DFT results

Formula & Space group & Case & Functional & Remark & Result \\
\hline
Li2Ca2Ta3O10 & I4/mmm & r2SCAN structure & r2SCAN with spin–orbit coupling + Boltzmann transport with a constant relaxation time & the same calculation in r2SCAN missed its lab check on Hall coefficients for a constant mean free path; so anisotropic that a polycrystal's value can lie far from the mean; numerically unsure, as it hardly conducts in one direction & ordinary weak-field Hall coefficient at 295 K (negative if electron-like) (field along a) -5.01 ×10⁻¹⁰ m³/C; ordinary weak-field Hall coefficient at 295 K (negative if electron-like) (field along c) -14.1 ×10⁻¹⁰ m³/C; ordinary weak-field Hall coefficient at 295 K (negative if electron-like) (averaged over directions) -8.06 ×10⁻¹⁰ m³/C \\
CsCl-type PtSc & - & r2SCAN-relaxed structure & r2SCAN + Boltzmann transport with a constant relaxation time & this method missed its lab check on Hall coefficients for a constant mean free path; the lattice has imaginary phonons at 295 K in one or more functionals & ordinary weak-field Hall coefficient at 295 K (negative if electron-like) 0.015 ×10⁻¹⁰ m³/C \\